Computed values

crystal  symmetry  system  experiment  functional  remark  result
ZrSiC2  #186  -  -  DFT (r2SCAN)  -  directionally averaged hole effective mass (harmonic mean) 0.268 m_0
MoWS2Se2  #187  -  -  rev-vdW-DF2  -  directionally averaged hole effective mass (harmonic mean) 0.791 m_0
8H-zinc sulphide  -  under an applied pressure of 2 GPa  ZnS (wurtzite, P63mc) at ambient pressure: hole mass = 0.6 m_e  DFT (LDA)  -  directionally averaged hole effective mass (harmonic mean) 0.402 m_0
ZrGe2O6  #21  -  -  DFT-PBE  doubtful  directionally averaged hole effective mass (harmonic mean) 2.857 m_0
Sc2InN3  #164  in the Sc2GaN3 lattice  -  DFT-PBE  -  directionally averaged hole effective mass (harmonic mean) 0.384 m_0
Ga3AlO6  Cm  +1.5% uniaxial strain along [001]  -  DFT-PBEsol  -  directionally averaged hole effective mass (harmonic mean) 3.422 m_0
wolframite-type scandium niobate  #13  (001) plane strained biaxially by +1%  -  rSCAN  doubtful  directionally averaged hole effective mass (harmonic mean) 2.846 m_0
GaAl3S6  #146  -  -  SCAN  -  directionally averaged hole effective mass (harmonic mean) 0.668 m_0
BaPbSn2O6  #38  (001) plane strained biaxially by +1%  -  DFT-PBE  doubtful  directionally averaged hole effective mass (harmonic mean) 1.451 m_0
CdZnSSe  #156  -  -  PBEsol+D3  -  directionally averaged hole effective mass (harmonic mean) 0.288 m_0
Sn2SiGeO8  Pmmm  +1% biaxial strain in the (001) plane, other dimensions held  -  AM05  doubtful: the gap is so narrow that the bands may be inverted  directionally averaged hole effective mass (harmonic mean) 1.784 m_0
rutile titanium dioxide  #136  uniaxial [001] strain of -1.6%  unstrained TiO2 (anatase, I41/amd): hole mass = 0.8 m_e (298 K)  PBE+U  -  directionally averaged hole effective mass (harmonic mean) 2.288 m_0; E_strained − E_unstrained 3.186 meV per atom; uniaxial stress (tension positive) -5.841 GPa
CdZn2Te3  #20  (100) plane strained biaxially by +0.75%  -  GLLB-SC  -  directionally averaged hole effective mass (harmonic mean) 0.203 m_0
ScAlN2  R3m  -  -  DFT-PBEsol  doubtful  directionally averaged hole effective mass (harmonic mean) 2.224 m_0
ZrSnSSe3  #156  (0001) plane strained biaxially by -1.2%  -  rev-vdW-DF2  doubtful: the gap is so narrow that the bands may be inverted  directionally averaged hole effective mass (harmonic mean) 0.489 m_0
RbCSeF3  P21/c  -  -  DFT-PBEsol  doubtful  directionally averaged hole effective mass (harmonic mean) 4.760 m_0